First-principles data

| formula | space group | system | theory | remark | result |
|---|---|---|---|---|---|
| Ti2AlN | P63/mmc | interstitial Cr (Cr_i) diffusion | PBEsol on r²SCAN geometries | not checked against measurements | migration barrier within the (001) plane 0.32 eV; upper bound on the migration barrier for three-dimensional diffusion 4.87 eV; solution energy at the highest saddle point, relative to bulk Cr 3.69 eV |
| diffusion of the pair of substitutional W and a vacancy on Si sites in bulk fluorite NiSi2 | - | - | DFT-PBEsol | not checked against measurements | E_mig 2.29 eV |
| diffusion of the pair of substitutional Sb and a vacancy on Si sites along the (131) twin boundary in C54 TiSi2 | - | with a the shortest axis and c the longest | DFT-PBEsol | not checked against measurements | barrier height for diffusive migration along [10-1] 1.76 eV; migration barrier in the plane, perpendicular to [10-1] 2.06 eV; excess migration barrier over bulk for the easiest direction 0.76 eV; migration barrier in the easiest direction minus the bulk's, plus the segregation energy -0.55 eV |
| TaN | P-6m2 | interstitial Cr (Cr_i) diffusion | PBEsol on r²SCAN geometries | not checked against measurements | migration barrier within the (001) plane 3.30 eV; upper bound on the migration barrier for three-dimensional diffusion 3.83 eV; solution energy at the highest saddle point, relative to bulk Cr 11.88 eV |